DFT results

| Formula | Space group | Method | Calculated ε(lowest unoccupied) − ε(highest occupied) [eV] |
|---|---|---|---|
| In4PAsSb2 | P-4m2 | PBEsol+D3 | 0.000 |